Calculated properties

Formula & Case & Theory & Remark & ΔEB(Ru 3d5/2) relative to the substrate line [eV] \\
\hline
pristine RuAl(110) & surface Ru atom (bonded to H, 6 Al and 4 Ru, and to Si of the adsorbate; 0.2 Å above the adsorbate-free surface's top heavy atom) beside reacted SiH(NMe2)3 (split into C6H18N3Si (on Ru) and H (on Ru)), coverage 1.00 per nm² & RPBE ΔSCF on r2SCAN+rVV10 geometries & its lab check passed, but had no case like this; other products may be lower & 0.28 \\